trigonal diniobium nitride (#162), zinc impurity atoms dissolved, chemical-potential range limited by precipitation of the pure elements or by vacancies forming spontaneously, without other compounds as competing phases by optB86b-vdW on r2SCAN geometries (remark: the same calculation in r2SCAN missed its lab check) -> Q (V_Nb mechanism, equilibrium, Nb-rich, from the most stable site) 5.95 eV, Q (V_Nb mechanism, equilibrium, N-rich, from the most stable site) 4.38 eV